First-principles data

compound	space group	case	functional	remark	result
zinc-blende silicon carbide	-	vacancy on the C sublattice complexed with a B-for-C substitution, 3C polytype, charge 0, spin 1/2, about Cs symmetry, nucleus: Si with 2 C at 1.86 to 1.87 Å and 1 B at 1.92 Å, 3.0 Å from the atom with the most spin	HSE06	-	spin-up minus spin-down electron count in the atom's Voronoi cell 0.133 electrons; s-orbital spin population in the atom's PAW sphere 0.011 electrons; p-orbital spin population in the atom's PAW sphere 0.035 electrons; Nd↑ − Nd↓ in the atom's PAW sphere 0.008 electrons
amorphous In-Ga mixed oxide with a molar In-to-Ga ratio of 2:1	-	O atom (bonded to 2 In and 1 Ga at 1.86 to 2.07 Å), pristine, quenched model 8	r²SCAN with semicore states	such values missed their lab check; a learned potential made the glass	C_Q(¹⁷O) 5.41 MHz
NH3 on Cp-precovered Rh(211) (1.7 Cp/nm²)	-	slab cell with a surface area of 1.78 nm²	RPBE//rev-vdW-DF2	the same calculation in rev-vdW-DF2 missed its lab check on clean surfaces; the search may have missed a lower arrangement of the layer	adsorption energy E_ads (negative = bound) -0.48 eV
Cl-substituted In2O3 (Ia-3, 1.04% of O atoms replaced, dopant density 4.8×10²⁰ cm⁻³)	-	periodic neutral impurities, r2SCAN lattice of the undoped host, spin-orbit coupling neglected	LAK on r²SCAN geometries	not checked against measurements	EF − EC (rigid-band approximation, undoped host at the same electron concentration) 0.813 eV; electronic density of states at EF from the undoped band structure, rigidly filled with the same number of conduction electrons 1.1e+21 per eV per cm³
bare Ge(100), with buckled dimers (p(2×2))	-	band of the antisymmetric deformation of CH3 bonded to C (mixed with the antisymmetric deformation of CH3 bonded to N; scissor of CH2 bonded to C and N; 9 modes per cell) at the reacting site after the step Hf(NEtMe)4 → Hf(NEtMe)3* + NEtMe*, 1.3 nm² cell	r²SCAN+rVV10	the product may have lower forms	intensity-weighted centroid of the harmonic frequencies 1468 cm-1; harmonic frequency ω of the deuterated analog (D for H) 1055 cm-1
bare (10-10) face of AlN	-	C atom (in C2H5Zn; bonded to 2 H, C and Zn) of the adsorbed product of the step ZnEt2 → ZnEt* + Et*, adsorbate coverage of 1.08 per nm²	r²SCAN ΔSCF on r²SCAN+rVV10 geometries	its lab check passed, but had no case like this; the product may have lower forms	binding energy Eb of the carbon 1s level with respect to the vacuum level of the surface without adsorbates (calibrated to one measured line) 289.21 eV
aqueous Si-N scission with the HF/H3O⁺ pair as the etchant (SiF3-NHBH2 cluster for SiBN)	-	3 extra explicit H2O, [preassociated etchant] = 1 M, associative mechanism	ωB97M-V/SMD//B3LYP-D4	this method missed its lab check; in ωB97M-V/SMD it lies below a neighboring minimum, so is no barrier from that side	Gibbs energy ΔG of the Si–N bond-breaking transition state TS3 at 25 °C referenced to infinitely separated reactants 9.5 kJ/mol
fluorine-passivated α-Al2O3(0001) with 10.2 fluorine atoms per nm²	-	reaction Al* + 3 F* + 2 THF(g) → Al vacancy + AlF3(THF)2(g) at a top Al atom (originally bonded to 3 F and 3 O), reconstructed surface, 1.37 nm² cell	r²SCAN+rVV10	not checked against measurements; the surface has many rebuilt forms, and lower ones may exist	overall reaction energy per removed atom 2.17 eV
amorphous In-Ga mixed oxide with a molar In-to-Ga ratio of 1:1	-	Ga atom (bonded to 4 O; 3.98 Å from the defect) (the higher in shift of 2 such) at an O vacancy (charge 0; the missing O was bonded to 1 In and 2 Ga; nearest metals Ga at 1.5 Å, Ga at 1.7 Å, In at 2.3 Å, In at 3.5 Å and In at 3.6 Å)	r2SCAN	not checked against measurements; a learned potential made the glass; with the core hole its sign may differ	initial-state contribution to the Ga 1s binding energy shift from the average over Ga atoms in the defect-free film 0.34 eV; initial-state contribution to the Ga 1s binding energy shift, referenced to the same atom with no defect present -0.02 eV
capture of a free electron by vapor-phase SnCl3(OSiH3) with dissociation to SnCl3⁻ + SiH3O	-	-	CCSD(T)//ωB97X-D3(BJ)	not checked against measurements	thermochemical threshold at 0 K -0.15 eV
wurtzite GaN	P63mc	Li on Ga's site next to Si on Ga's site, charge 0, Cs symmetry, local vibrational mode: the 7th highest of 11, in a phonon gap	r2SCAN	its lab check passed, but had no case like this	isotopic shift Δν in the harmonic approximation (³⁰Si relative to ²⁸Si at the Si atom of the defect) -6.5 cm-1; harmonic frequency shift on replacing the defect's ⁷Li with ⁶Li 0.6 cm-1; ν_harm(¹⁵N) − ν_harm(¹⁴N) for substitution of one N at a distance of 1.79 Å from the defect Si -1.6 cm-1
CaF2 surface with (111) orientation	-	reaction Ca* + 2 F* + 2 HNMe2(g) → Ca vacancy + Ca(NMe2)2(g) + 2 HF(g) at a top Ca atom (originally bonded to 7 F), 1.52 nm² slab cell	r²SCAN+rVV10	this method missed its lab check on which materials etch	overall reaction energy per removed atom 9.89 eV